Relaxed structures from a DFT study of SiH3SiHSiH3 adsorbed on Ru/Si-terminated CsCl-type RuSi(110) precovered with 6.2 CO per nm²

They can include metastable forms and reference structures, such as a clean host or a free molecule. Learned potentials proposed many of the starting structures, and made any amorphous part.

A slab (C6H7O6Ru32Si35), relaxed in rev-vdW-DF2 with the first 32 atoms held:
86
Lattice="10.1525 0 0 -3.3842 9.5719 0 0 0 25" pbc="T T F"
Ru 0.846 1.196 6
Si 3.384 1.196 6
Ru 5.922 1.196 6
Si 8.46 1.196 6
Si 0 3.59 6
Ru 2.538 3.59 6
Si 5.076 3.59 6
Ru 7.614 3.59 6
Ru -0.846 5.982 6
Si 1.692 5.982 6
Ru 4.23 5.982 6
Si 6.768 5.982 6
Si -1.692 8.375 6
Ru 0.846 8.375 6
Si 3.384 8.375 6
Ru 5.922 8.375 6
Si 0 0 8.072
Ru 2.538 0 8.072
Si 5.076 0 8.072
Ru 7.614 0 8.072
Ru -0.846 2.393 8.072
Si 1.692 2.393 8.072
Ru 4.23 2.393 8.072
Si 6.768 2.393 8.072
Si -1.692 4.786 8.072
Ru 0.846 4.786 8.072
Si 3.384 4.786 8.072
Ru 5.922 4.786 8.072
Ru -2.538 7.179 8.072
Si 0 7.179 8.072
Ru 2.538 7.179 8.072
Si 5.076 7.179 8.072
Ru 0.843 1.208 10.149
Si 8.474 1.223 10.148
Si 0.005 3.61 10.139
Ru 2.504 3.621 10.14
Si 1.71 6.003 10.14
Si 6.755 5.963 10.14
Si 3.402 8.395 10.148
Si 3.362 1.157 10.175
Ru 5.954 1.182 10.152
Si 5.053 3.553 10.171
Ru 7.602 3.59 10.174
Ru -0.855 5.988 10.161
Ru 4.235 5.977 10.174
Si -1.697 8.369 10.156
Ru 0.869 8.373 10.161
Ru 5.934 8.375 10.166
Si 0.043 0.018 12.187
Si 5.124 0.05 12.242
Ru 4.147 2.311 12.182
Si 1.699 2.409 12.197
Si 6.696 2.356 12.25
Si 3.362 4.728 12.198
Si 8.425 4.774 12.173
Si 0.012 7.195 12.151
Si 5.087 7.165 12.171
Ru -0.907 9.483 12.249
Ru 7.707 0.091 12.309
Ru -0.763 2.479 12.302
Ru 5.873 4.706 12.335
Ru 0.89 4.895 12.3
Ru 7.56 7.099 12.315
Ru 2.605 7.283 12.315
H -0.418 8.948 13.794
C -0.905 2.572 14.196
C 5.711 4.875 14.216
C 0.697 5.031 14.187
C -2.447 7.069 14.207
C 2.685 7.199 14.213
C 4.62 9.45 14.175
Si 3.631 2.383 14.604
Si 2.237 0.527 14.839
H 0.767 0.583 15.076
H 2.976 3.616 15.155
O 9.166 2.665 15.344
O 0.554 5.17 15.324
O 4.869 9.298 15.293
O 5.588 5.012 15.358
O -2.344 7.026 15.357
O 2.756 7.155 15.365
H 6.655 2.361 15.732
H 5.493 0.239 15.867
H -0.621 9.148 15.877
Si 5.351 1.715 16.049
H 4.973 1.994 17.467

A slab (C6H7O6Ru32Si35), relaxed in rev-vdW-DF2 with the first 32 atoms held:
86
Lattice="10.1525 0 0 -3.3842 9.5719 0 0 0 25" pbc="T T F"
Ru 0.846 1.196 6
Si 3.384 1.196 6
Ru 5.922 1.196 6
Si 8.46 1.196 6
Si 0 3.59 6
Ru 2.538 3.59 6
Si 5.076 3.59 6
Ru 7.614 3.59 6
Ru -0.846 5.982 6
Si 1.692 5.982 6
Ru 4.23 5.982 6
Si 6.768 5.982 6
Si -1.692 8.375 6
Ru 0.846 8.375 6
Si 3.384 8.375 6
Ru 5.922 8.375 6
Si 0 0 8.072
Ru 2.538 0 8.072
Si 5.076 0 8.072
Ru 7.614 0 8.072
Ru -0.846 2.393 8.072
Si 1.692 2.393 8.072
Ru 4.23 2.393 8.072
Si 6.768 2.393 8.072
Si -1.692 4.786 8.072
Ru 0.846 4.786 8.072
Si 3.384 4.786 8.072
Ru 5.922 4.786 8.072
Ru -2.538 7.179 8.072
Si 0 7.179 8.072
Ru 2.538 7.179 8.072
Si 5.076 7.179 8.072
Ru 0.891 1.174 10.137
Ru 5.903 1.225 10.145
Si 5.082 3.615 10.139
Ru 7.582 3.622 10.138
Si 1.682 5.969 10.143
Si -1.671 8.389 10.14
Ru 5.953 8.367 10.149
Si 8.427 1.148 10.151
Si 3.398 1.224 10.152
Si -0.022 3.558 10.153
Ru 2.521 3.596 10.177
Ru -0.836 5.969 10.178
Ru 4.224 5.997 10.172
Si 6.79 6.006 10.153
Ru 0.861 8.373 10.171
Si 3.384 8.373 10.159
Ru 9.197 2.233 12.142
Si 5.133 0.037 12.176
Si 1.584 2.33 12.209
Si 6.753 2.46 12.243
Si 8.438 4.663 12.213
Si 3.34 4.799 12.158
Si 0.025 7.139 12.162
Si 5.093 7.245 12.186
Ru 4.179 9.507 12.207
Si 0.073 0.009 12.257
Ru 2.632 0.086 12.301
Ru 4.298 2.485 12.301
Ru 5.973 4.899 12.304
Ru 2.486 7.105 12.346
Ru -2.476 7.276 12.306
Ru 0.763 4.67 12.354
H 7.554 0.049 14.021
C 3.824 2.692 14.134
C -2.138 6.916 14.146
C -0.327 9.44 14.142
C 0.715 4.584 14.249
C 5.633 5.163 14.156
C 2.573 7.214 14.239
Si 8.583 1.311 14.315
O 3.463 2.845 15.223
O -1.883 6.646 15.241
O 0.028 9.308 15.235
O 5.389 5.39 15.263
O 0.662 4.499 15.399
O 2.634 7.283 15.39
H -2.478 9.065 15.574
H 5.886 2.536 15.706
Si 7.353 2.55 15.918
H 7.867 3.951 15.904
Si 9.93 0.347 15.991
H 0.312 1.515 16.756
H 5.625 9.127 16.863
H 7.638 1.946 17.254

A slab (C6H7O6Ru32Si35), relaxed in rev-vdW-DF2 with the first 32 atoms held:
86
Lattice="10.1525 0 0 -3.3842 9.5719 0 0 0 25" pbc="T T F"
Ru 0.846 1.196 6
Si 3.384 1.196 6
Ru 5.922 1.196 6
Si 8.46 1.196 6
Si 0 3.59 6
Ru 2.538 3.59 6
Si 5.076 3.59 6
Ru 7.614 3.59 6
Ru -0.846 5.982 6
Si 1.692 5.982 6
Ru 4.23 5.982 6
Si 6.768 5.982 6
Si -1.692 8.375 6
Ru 0.846 8.375 6
Si 3.384 8.375 6
Ru 5.922 8.375 6
Si 0 0 8.072
Ru 2.538 0 8.072
Si 5.076 0 8.072
Ru 7.614 0 8.072
Ru -0.846 2.393 8.072
Si 1.692 2.393 8.072
Ru 4.23 2.393 8.072
Si 6.768 2.393 8.072
Si -1.692 4.786 8.072
Ru 0.846 4.786 8.072
Si 3.384 4.786 8.072
Ru 5.922 4.786 8.072
Ru -2.538 7.179 8.072
Si 0 7.179 8.072
Ru 2.538 7.179 8.072
Si 5.076 7.179 8.072
Si 8.452 1.17 10.137
Ru 7.666 3.539 10.114
Si -0.004 3.561 10.149
Si 1.675 5.963 10.147
Ru 4.17 6.016 10.127
Si 6.8 6.035 10.095
Si -1.679 8.402 10.143
Ru 0.861 1.196 10.187
Si 3.4 1.222 10.153
Ru 5.911 1.205 10.185
Ru 2.559 3.585 10.2
Si 5.096 3.621 10.168
Ru -0.846 5.976 10.153
Ru 0.836 8.39 10.181
Si 3.36 8.356 10.151
Ru 5.917 8.375 10.156
Ru 5.988 4.882 12.05
Si 5.057 0.073 12.224
Si 1.766 2.425 12.228
Si 6.813 2.412 12.191
Si 8.416 4.704 12.184
Si 3.415 4.827 12.238
Si 5.041 7.126 12.232
Si -0.026 7.175 12.16
Si 6.736 9.525 12.181
Ru 2.584 0.084 12.349
Ru 9.247 2.278 12.309
Ru 0.734 4.703 12.309
Ru 2.452 7.085 12.316
Ru -2.486 7.249 12.296
Ru 4.169 9.448 12.306
Ru 4.368 2.549 12.457
C 7.663 6.819 14.148
C -0.686 2.156 14.195
Si 5.637 3.966 14.234
C 0.665 4.766 14.21
C 2.149 7.319 14.179
C -1.187 9.435 14.197
C 4.14 9.509 14.208
Si 4.094 1.983 14.897
H 6.818 3.279 14.872
H 4.508 0.574 15.151
O -0.542 2.056 15.336
H 2.687 2.247 15.314
O 7.675 6.487 15.256
O 1.906 7.473 15.298
O -1.504 9.255 15.295
O 0.576 4.801 15.36
O 4.114 9.532 15.362
H 4.81 6.773 15.527
Si 4.686 5.335 15.908
H 4.87 2.668 16.005
H 3.243 4.99 16.062
H 5.408 5.073 17.186

A slab (C6H7O6Ru32Si35), relaxed in rev-vdW-DF2 with the first 32 atoms held:
86
Lattice="10.1525 0 0 -3.3842 9.5719 0 0 0 25" pbc="T T F"
Ru 0.846 1.196 6
Si 3.384 1.196 6
Ru 5.922 1.196 6
Si 8.46 1.196 6
Si 0 3.59 6
Ru 2.538 3.59 6
Si 5.076 3.59 6
Ru 7.614 3.59 6
Ru -0.846 5.982 6
Si 1.692 5.982 6
Ru 4.23 5.982 6
Si 6.768 5.982 6
Si -1.692 8.375 6
Ru 0.846 8.375 6
Si 3.384 8.375 6
Ru 5.922 8.375 6
Si 0 0 8.072
Ru 2.538 0 8.072
Si 5.076 0 8.072
Ru 7.614 0 8.072
Ru -0.846 2.393 8.072
Si 1.692 2.393 8.072
Ru 4.23 2.393 8.072
Si 6.768 2.393 8.072
Si -1.692 4.786 8.072
Ru 0.846 4.786 8.072
Si 3.384 4.786 8.072
Ru 5.922 4.786 8.072
Ru -2.538 7.179 8.072
Si 0 7.179 8.072
Ru 2.538 7.179 8.072
Si 5.076 7.179 8.072
Si 0.01 3.607 10.139
Ru 2.596 3.564 10.125
Si 5.097 3.6 10.148
Si 1.663 5.95 10.143
Ru -0.896 6.036 10.132
Ru 4.277 5.963 10.134
Si 6.781 6.006 10.149
Ru 0.825 8.406 10.146
Ru 0.842 1.214 10.167
Si 3.406 1.214 10.154
Ru 5.934 1.19 10.18
Si 8.455 1.192 10.159
Ru 7.635 3.586 10.175
Si 3.36 8.349 10.175
Si -1.68 8.4 10.154
Ru 5.912 8.389 10.175
Ru 0.811 4.75 12.085
Si 10.141 0.012 12.171
Si 1.674 2.444 12.197
Si 6.76 2.352 12.19
Si -1.643 4.809 12.193
Si 3.39 4.8 12.221
Ru 2.475 7.065 12.158
Si 5.027 7.134 12.19
Ru 2.599 0.086 12.301
Ru 9.284 2.342 12.344
Ru 4.26 2.493 12.32
Ru 6.001 4.849 12.299
Si 0.017 7.195 12.254
Ru -2.486 7.269 12.322
Si 1.69 9.51 12.255
Ru 4.18 9.509 12.341
C 2.263 0.314 14.161
C 9.127 2.425 14.228
C 4.292 2.466 14.225
C 6.192 4.713 14.188
C -2.547 7.294 14.227
C 4.434 9.3 14.208
Si 2.507 6.435 14.571
H 3.907 6.18 15.067
H 1.566 3.336 15.239
O 2.011 0.504 15.271
O 6.356 4.62 15.326
O 4.64 9.147 15.335
H 1.736 9.494 15.289
O 8.966 2.429 15.371
O 4.312 2.489 15.378
H -0.196 5.009 15.405
O -2.569 7.323 15.38
Si 1.258 4.743 15.626
Si 1.614 8.149 15.924
H 0.162 7.854 16.12
H 1.538 4.893 17.091
H 2.299 8.155 17.25

A slab (C6H7O6Ru32Si35), relaxed in rev-vdW-DF2 with the first 32 atoms held:
86
Lattice="10.1525 0 0 -3.3842 9.5719 0 0 0 25" pbc="T T F"
Ru 0.846 1.196 6
Si 3.384 1.196 6
Ru 5.922 1.196 6
Si 8.46 1.196 6
Si 0 3.59 6
Ru 2.538 3.59 6
Si 5.076 3.59 6
Ru 7.614 3.59 6
Ru -0.846 5.982 6
Si 1.692 5.982 6
Ru 4.23 5.982 6
Si 6.768 5.982 6
Si -1.692 8.375 6
Ru 0.846 8.375 6
Si 3.384 8.375 6
Ru 5.922 8.375 6
Si 0 0 8.072
Ru 2.538 0 8.072
Si 5.076 0 8.072
Ru 7.614 0 8.072
Ru -0.846 2.393 8.072
Si 1.692 2.393 8.072
Ru 4.23 2.393 8.072
Si 6.768 2.393 8.072
Si -1.692 4.786 8.072
Ru 0.846 4.786 8.072
Si 3.384 4.786 8.072
Ru 5.922 4.786 8.072
Ru -2.538 7.179 8.072
Si 0 7.179 8.072
Ru 2.538 7.179 8.072
Si 5.076 7.179 8.072
Si 3.361 1.175 10.144
Si 8.483 1.171 10.149
Si -0.007 3.595 10.143
Ru 2.539 3.574 10.148
Si 5.082 3.569 10.092
Si 1.689 6.002 10.133
Si 6.749 6.018 10.146
Ru 5.921 8.376 10.145
Ru 0.834 1.22 10.152
Ru 5.937 1.189 10.175
Ru 7.59 3.606 10.205
Ru -0.873 6.005 10.151
Ru 4.262 5.962 10.153
Si -1.735 8.398 10.151
Ru 0.866 8.375 10.155
Si 3.433 8.35 10.157
Si 3.395 4.804 11.992
Si -1.646 4.81 12.144
Si 0.001 7.204 12.131
Si 6.756 2.344 12.178
Si 1.641 2.399 12.15
Ru 0.829 4.85 12.213
Ru -0.871 9.552 12.23
Si 1.724 9.556 12.152
Ru 4.21 2.336 12.307
Ru -0.847 2.42 12.329
Ru 2.548 7.166 12.29
Ru 7.577 7.164 12.333
Ru 4.269 9.561 12.335
Ru 5.924 4.71 12.519
Si 0.01 0.008 12.556
Si 5.072 7.197 12.673
H 1.972 7.68 13.753
H -0.668 9.283 13.929
H 0.76 4.905 13.954
Si 4.145 3.904 14.147
Si 2.331 5.558 14.125
C -2.015 7.064 14.146
C 7.323 0.244 14.186
C -0.797 2.675 14.209
Si 3.466 1.179 14.282
C 6.635 4.562 14.253
C 0.083 0 14.481
C 5.061 7.113 14.595
H 4.45 0.543 15.211
H 2.42 1.785 15.177
O -1.631 7.043 15.24
O 7.145 0.405 15.319
O -0.681 2.857 15.346
O 7.1 4.499 15.315
H 2.039 6.005 15.526
O 0.163 0.009 15.626
H 4.591 3.637 15.557
O 5.091 7.096 15.747

A slab (C6O6Ru32Si32), relaxed in rev-vdW-DF2 with the first 32 atoms held:
76
Lattice="10.1525 0 0 -3.3842 9.5719 0 0 0 25" pbc="T T F"
Ru 0.846 1.196 6
Si 3.384 1.196 6
Ru 5.922 1.196 6
Si 8.46 1.196 6
Si 0 3.59 6
Ru 2.538 3.59 6
Si 5.076 3.59 6
Ru 7.614 3.59 6
Ru -0.846 5.982 6
Si 1.692 5.982 6
Ru 4.23 5.982 6
Si 6.768 5.982 6
Si -1.692 8.375 6
Ru 0.846 8.375 6
Si 3.384 8.375 6
Ru 5.922 8.375 6
Si 0 0 8.072
Ru 2.538 0 8.072
Si 5.076 0 8.072
Ru 7.614 0 8.072
Ru -0.846 2.393 8.072
Si 1.692 2.393 8.072
Ru 4.23 2.393 8.072
Si 6.768 2.393 8.072
Si -1.692 4.786 8.072
Ru 0.846 4.786 8.072
Si 3.384 4.786 8.072
Ru 5.922 4.786 8.072
Ru -2.538 7.179 8.072
Si 0 7.179 8.072
Ru 2.538 7.179 8.072
Si 5.076 7.179 8.072
Ru 0.893 1.162 10.118
Ru 5.875 1.23 10.118
Si 8.461 1.197 10.133
Ru 7.541 3.642 10.134
Ru 5.994 8.322 10.134
Si 3.384 1.195 10.159
Si -0.02 3.556 10.159
Ru 2.533 3.593 10.174
Si 5.068 3.592 10.167
Ru -0.82 5.959 10.167
Si 1.692 5.983 10.163
Ru 4.204 6.005 10.167
Si 6.768 5.982 10.157
Si -1.685 8.371 10.166
Ru 0.851 8.371 10.174
Si 3.405 8.41 10.159
Ru 7.672 0.012 12.074
Ru 9.252 2.385 12.074
Si 5.154 0.042 12.198
Si 1.617 2.351 12.197
Si 8.464 4.741 12.199
Si 3.373 4.823 12.197
Si 0.012 7.143 12.197
Si 5.074 7.224 12.199
Si -0.017 0.05 12.316
Ru 2.498 0.025 12.303
Si 6.785 2.346 12.314
Ru 4.264 2.36 12.303
Ru 0.883 4.733 12.348
Ru 5.853 4.827 12.315
Ru -2.474 7.13 12.315
Ru 2.504 7.236 12.348
C 3.953 2.552 14.175
C 0.719 4.69 14.236
C 5.99 4.709 14.211
C 7.54 7.245 14.212
C 2.668 7.28 14.236
C -0.576 9.402 14.175
O 3.737 2.679 15.302
O -0.363 9.27 15.301
O 6.081 4.622 15.358
O 0.617 4.657 15.385
O 2.77 7.315 15.385
O 7.445 7.326 15.358
